Calculated properties

CdNi4Ga3 (space group R-3m) / r2SCAN-L / DOS within ~0.2 eV of E_F 0.433 states/eV per atom
TiSTe (space group P2/m, No. 10) / LDA / DOS within ~0.2 eV of E_F 0.362 states/eV per atom
Hf₃In (space group P6₃/mmc, No. 194) / r2SCAN / DOS within ~0.2 eV of E_F 0.716 states/eV per atom
V₅Ta (space group P6̄2m, No. 189) / PBEsol / DOS within ~0.2 eV of E_F 1.589 states/eV per atom
Cd₃SeTe₂ (space group Immm, No. 71) / PBEsol / DOS within ~0.2 eV of E_F 0.365 states/eV per atom
trigonal barium disilicide (space group P3̄m1, No. 164), -3% uniaxial deformation along [11̄00] / HSE06 / DOS within ~0.2 eV of E_F 0.205 states/eV per atom / Fermi velocity averaged over the Fermi surface 6.684 10⁵ m/s
UAl₂ (uranium dialuminide) (space group Fd3̄m, No. 227) / r2SCAN+SOC / DOS within ~0.2 eV of E_F 1.309 states/eV per atom / maximum spin magnetic moment on a single atom 2.291 μ_B / maximum magnitude of the site-projected orbital moment 1.751 μ_B
L12 NbRu₃ (space group Pm3̄m, No. 221), -1.2% uniaxial deformation along [110] / vdW-DF3-opt1 / DOS within ~0.2 eV of E_F 1.135 states/eV per atom / Fermi velocity averaged over the Fermi surface 4.734 10⁵ m/s
NbCr3CN3 (space group P3m1) / PBEsol / DOS within ~0.2 eV of E_F 0.428 states/eV per atom
IrNiSi₄ (space group R3̄m, No. 166), +1.6% uniaxial deformation along [0001], cell otherwise fixed / WC / DOS within ~0.2 eV of E_F 0.224 states/eV per atom
CuNi2Se4 (space group C2/m), on the lattice of CuFe2Se4 / HSE06 / DOS within ~0.2 eV of E_F 0.505 states/eV per atom
Ru2IrCo3Ni2 (space group Pmmm), +0.75% biaxial strain in the (001) plane / LDA / DOS within ~0.2 eV of E_F 1.384 states/eV per atom / spin polarisation in the vicinity of the Fermi level -12.20 % / maximum spin magnetic moment on a single atom 1.363 μ_B
Nb₃W₃Ga₂ (space group R32, No. 155), (112̄0) plane strained biaxially by +1.5%, remaining dimensions unchanged / PBEsol / DOS within ~0.2 eV of E_F 1.043 states/eV per atom / energy difference ΔE with respect to the unstrained lattice 10.38 meV per atom / average in-plane stress (tensile positive) 6.782 GPa
Mg2InAl2 (space group P2/m) / HSE06 (remark: doubtful) / DOS within ~0.2 eV of E_F 0.345 states/eV per atom
CaZnGe (space group P6₃/mmc, No. 194) / OFR2 / DOS within ~0.2 eV of E_F 0.214 states/eV per atom
Sc₂IrAgAl₄ (space group Amm2, No. 38), (010) plane strained biaxially by -1.5%, remaining dimensions unchanged / LDA / DOS within ~0.2 eV of E_F 0.466 states/eV per atom